GGA-PBEsol predicts that Ba2SeS5 in C2 (remark: doubtful: the cell and its end members may not have kept one structure) has a formation energy referenced to the Aea2 phases of BaS3 and BaSe3 of -3.933 meV/atom.